Simulation summary

AgCu2Sn (Pmm2) | PBEsol | electronic density of states near the Fermi level (within about 0.4 eV) 0.268 states/eV per atom
Bi2Te2Se (R-3m), isolated sheet, 1 layer | PBE+D3(BJ) | valence band maximum below the vacuum level 5.37 eV
HfSTe (P3m1) | LDA (remark: doubtful: it includes the strain energy of another functional's geometry) | formation energy per atom -1.24 eV/atom
intermetallic FePt2Ni (110) surface (Pmmm), 4.3 Å film | PBEsol | net magnetic moment μ 1.16 Bohr magnetons per atom
tin oxide (SnO), isolated sheet | LDA | valence band maximum below the vacuum level 5.66 eV
AlIn6P3Sb4 (Cm), Si_In (site 4 of 6), 1 in 18 | PBEsol | a 7.551 Å | b-axis lattice constant 4.383 Å | unit-cell edge length c 25.03 Å | ⟨dNN⟩ (dopant site, 4-fold coordination) 2.431 Å | relative variation of the volume per atom -0.931 %
ordered Cd0.5Zn0.5O (11-20) surface (P3m1), 10.1 Å film | LDA | electron affinity 5.17 eV
alpha-GeTe (11-20) surface (R3m), 12.5 Å film | HSE06@PBE | valence band maximum below the vacuum level 4.79 eV
AlTaO4 (C2/m), (001) surface, 18.6 Å film | PBE | electron affinity 2.97 eV
GaAl3PAs3 (Cm), (010) surface, 10.0 Å film | PBE+D3(BJ) | computed smallest valence-to-conduction band gap at the same k-point 1.210 eV
TaAsBr (R3m), isolated sheet, 2 layers | PBEsol | electronic density of states near the Fermi level (within about 0.2 eV) 0.991 states/eV per atom
calcium zinc phosphide (CaZn2P2) (C2/m), under +1.5% of biaxial strain in the (11-20) plane | PBEsol+D3(BJ) | computed largest spacing between adjacent energy levels near the Fermi level 0.609 eV | computed ε(lowest unoccupied) − ε(highest occupied) 0.609 eV
titanium chromium carbide (TiCrC2) (R-3m), (11-20) facet, 8.8 Å film | r2SCAN+rVV10 | vacuum work function 4.49 eV
ordered SnS1.5Se0.5 (110) surface (Imm2), 15.7 Å film | LAK | electron affinity 5.11 eV
Ta2Nb4N3 (C2/m) | PBEsol | computed Eg 0.00 eV
AlIn2P2Sb (010) surface (Imm2), 8.5 Å film | PBEsol | valence band maximum below the vacuum level 4.67 eV
ordered Na0.5Li0.5Se0.25S0.75 (P3m1) | PBE+D3 | formation energy per atom -0.95 eV/atom
aluminum nitride (AlN) (Cmc2_1), Cd_Al, under +3% of biaxial strain in the (10-10) plane, 12.5% Cd | PBEsol | a 3.207 Å | b-axis lattice constant 5.437 Å | unit-cell edge length c 5.133 Å | ⟨dNN⟩ (dopant site, 4-fold coordination) 2.152 Å | relative variation of the volume per atom 2.686 %
ordered BaZr0.5Hf0.5O3 (P4/mmm) | PBE | a 4.218 Å | unit-cell edge length c 8.439 Å
KSbS2 (001) surface (C2/c), 11.7 Å film | PBE0@PBE | electron affinity 2.71 eV
layered LiTiO2 (R-3m), (11-20) surface, 7.2 Å film | r2SCAN | vacuum work function 2.38 eV
indium gallium nitride (InGa5N6) (P3m1), C_N (site 2 of 6), 16.7% C | PBE+D3(BJ) | computed ε(lowest unoccupied) − ε(highest occupied) 0.000 eV
GeBi4Te7 (P-3m1), neutral Te vacancy (site 1 of 4), 36-atom cell, from the pure elements | PET-OMAD-S (machine-learned potential) (remark: doubtful: it includes the strain energy of another functional's geometry) | E_form 1.44 eV
iron cobalt boride (FeCoB2) (Pmn2_1), (100) facet, 6.0 Å film | PBE | surface energy σ 3.00 J/m2
scandium gallium aluminum nitride (ScGa3Al2N6) (Cm), Vac_Ga^0 (site 3 of 3), 36-atom cell | PBE | average displacement of first-nearest-neighbor atoms away from the defect site 0.233 Å | maximum host-atom displacement 0.246 Å
Janus SnSSe, isolated sheet, 2 layers | r2SCAN+D3(BJ) | computed smallest valence-to-conduction band gap at the same k-point 1.492 eV
CuPt-ordered Ga0.5Al0.5As (11-20) surface (R3m), 10.1 Å film | PBE | electron affinity 4.37 eV
TiPt3, (111) film, about 9 Å thick, with Pd for the outermost Pt | WC | electronic density of states near the Fermi level (within about 0.2 eV) 0.570 states/eV per atom
SrSO3 (010) surface (P2_1/m), 10.5 Å film | MACE-MPA-0 (machine-learned potential) | surface energy σ 0.51 J/m2
PtHfS2Se2 (Pm), isolated sheet, 1 layer | PBEsol (remark: doubtful: it includes the strain energy of another functional's geometry) | formation energy per atom -0.85 eV/atom
C (111) surface (Fd-3m), 18.6 Å film, hydrogen-capped | HSE06@PBE | electron affinity 0.71 eV
ordered Ge0.0625Si0.9375 (Amm2), Vac_Si^0 (site 4 of 8), 32-atom cell | r2SCAN | average displacement of first-nearest-neighbor atoms away from the defect site -0.057 Å | maximum host-atom displacement 0.115 Å